Al2Ta [Fm-3m]
functional: PBE
density of states within about 0.2 eV of the Fermi level: 1.071 states/eV per atom
mean Fermi velocity: 3.583 10⁵ m/s

C2MoV [P4/mmm]
functional: PBE+SOC
density of states within about 0.2 eV of the Fermi level: 0.576 states/eV per atom
mean Fermi velocity: 5.195 10⁵ m/s